Calculated properties

When InGaZnO4 in the R3m structure with 25% Ti occupancy of the Ga positions (dopant density 3.1×10²¹ cm⁻³) (non-SOC calculation, crystal with distinct Ga and Zn layers, ordered array of charge-neutral dopants, undoped lattice constants from r2SCAN) is calculated with LAK on r2SCAN geometries (remark: not checked against measurements; dopant states pin the Fermi level, so the carrier count is an estimate), the mean energy of the lowest minority-spin Ti d level in the conduction band (above the valence band edge) is 4.17 eV, the bottom of the lowest minority-spin Ti d level in the conduction band (above the valence band edge) is 3.97 eV, the top of the lowest minority-spin Ti d level in the conduction band (above the valence band edge) is 4.29 eV, the filling of the lowest minority-spin Ti d level in the conduction band is 0.0 % and the share on Ti of the lowest minority-spin Ti d level in the conduction band is 68 %.
We ran LAK on r2SCAN geometries on an O atom (bonded to 1 In, 1 Ga and 1 Zn; 2.84 Å from the defect) at interstitial H (charge -1; as H on metal; nearest metals Zn at 1.6 Å, Ga at 1.9 Å, Zn at 2.3 Å, Ga at 2.8 Å and Ga at 3.0 Å) in In-Ga-Zn oxide (amorphous, 2:3:1 metal atomic ratio) (remark: such values missed their lab check; a learned potential made the glass; usually not the lowest form at this charge) and found that its ¹⁷O quadrupolar coupling constant C_Q is 3.96 MHz.
When the sublimation 1/2 Zr2(C8H13O3)2(OiPr)6(s) → ZrC17H34O6(g) (C8H13O3 has SMILES CC([O-])=CC(=O)OC(C)(C)C) (P-1 molecular crystal with 2 formula units in the primitive unit cell) is calculated with PBE0-D4//rev-vdW-DF2 (remark: the same calculation in rev-vdW-DF2 missed its lab check on differences between like compounds), the electronic sublimation energy (no vibrational corrections) is 152.2 kJ/mol and the ΔH_sub(298 K) is 148.2 kJ/mol.
When Ni migration by the interstitial mechanism in CuAu-I ordered InGaAs2 in P-4m2 (an ordered alloy, path: the lowest for long-range travel, charge 0) is calculated with HSE06 (remark: a rival form or path lies close; not checked against measurements), the lowest eigenvalue of the saddle-point elastic dipole tensor relative to the orientation-averaged ground state (positive for lattice expansion) is -1.1 eV, the middle principal value of the elastic dipole difference between the transition state and the orientational average of the ground state, positive for expansion is -0.7 eV and the ΔP_max, largest principal elastic dipole of the transition state after subtracting the orientation-averaged ground-state dipole (positive for dilatation of the crystal) is 0.5 eV.